Calculated properties

At the PET-OMAD-S (machine-learned potential) level, the (110) surface plane of Zn3YCa2 (space group P4/mmm) (10.1-Å-thick slab) shows a surface energy of 0.75 J/m².
According to GAM, Cd substituting for Ga in Ag6ZnGa (space group P4/mmm) (1 in 4) (remark: doubtful: it includes the strain energy of another functional's geometry) has a substitution energy of 0.17 eV.
According to r2SCAN+D3(BJ), the (010) surface plane of Cu2GeS2Se (space group Imm2) (5.6-Å-thick slab) has an electron affinity of 4.59 eV.
According to HSE06, a Lu atom occupying a La lattice site in GaPt3La2Si4 (space group C222) (1 in every 6 substituted) has a density of states within about 0.4 eV of the Fermi level of 0.256 states/eV per atom.